ditungsten boride (I4/mcm), at 3 GPa / DFT (LDA) / density of states within about 0.2 eV of the Fermi level: 0.587 states/eV per atom
titanium zinc nitride Ti₃ZnN₂ (P6₃/mmc) / PET-MAD-S 1.6 (machine-learned potential) / lowest optical phonon at the zone centre (negative if imaginary): 62.67 cm⁻¹
Pb₅SSe₂Te₂ (R-3m), R-3m order with 43% unlike pairs / DFT-HSE06 / computed band gap: 0.95 eV
magnesium nickel oxide MgNiO₂ (P4/mmm) / DFT-HSE06 / computed band gap: 3.05 eV